Simulation summary

- Ba2CuZnO2Se2 (P3m1): r²SCAN states at the Fermi level per eV per atom of its element (Ba 5d) 0.057, states at the Fermi level per eV per atom of its element (Cu 3d) 1.16, states at the Fermi level per eV per atom of its element (Zn 3d) 0.002, states at the Fermi level per eV per atom of its element (O 2p) 0.30, states at the Fermi level per eV per atom of its element (Se 4p) 0.53